DFT results

- substrate-free film comprising 5 (111) cation planes of the cubic ZrO₂ crystal (P4̄3m), NH substituted for O on both faces, 2 per face per 45 Å² cell: r2SCAN+rVV10 (remark: not checked against measurements; the film left that phase as it relaxed, and what it became depends on the search; the bare film was held to its symmetry) E(products) − E(reactants) per O replaced by NH when the bare slab reacts with NH₃ and liberates H₂O 0.961 eV
- slab model of the orthorhombic Pca21 Hf₀.₅Zr₀.₅O₂ (101) surface (free-standing, 8 cation layers), polarization along the c axis, alternating Hf/Zr layers, coverage of 5 H₂O per 37 Å² on each surface: LDA on r2SCAN+rVV10 geometries (remark: the same calculation in r2SCAN+rVV10 missed its lab check; includes the effect of the field from its faces' net charge) ΔE per adsorbed H₂O with respect to the clean film (negative when adsorption is favored) -1.551 eV
- t-HfO₂ (100) slab in vacuum (P42/nmc, 8 cation layers), indices w.r.t. 3.6×3.6×5.2 Å cell, O swapped for 2 Cl on both sides, 1× per side per 37 Å²: PBEsol on r2SCAN+rVV10 geometries (remark: not checked against measurements; it may have no barrier to the lower form; rough, as the bare film leaves this phase; only metastable) total-energy change per oxygen atom of the bare film replaced by 2 Cl, with uptake of HCl and release of H₂O (exothermic if negative) -1.645 eV
- 3-cation-layer free-standing (0001) slab of hexagonal wurtzite AlN (P63mc), 3 each of F⁻ and H⁺ adsorbed on the positive and negative surfaces, respectively, per 2×2 cell of 33 Å²: LDA on r2SCAN+rVV10 geometries (remark: not checked against measurements; rough, as the bare film leaves this phase) E(products) − E(reactants) per pair of charges put on the faces when the bare slab takes up HF -2.748 eV
- a free-standing (110) film of 10 cation layers cut from rock salt (Fm-3m) MgO, 2×2 cell, with 2 NH3 taken up on each face per 50 Å² cell: r2SCAN+rVV10 ΔE per adsorbed NH₃ with respect to the clean film (negative when adsorption is favored) -2.024 eV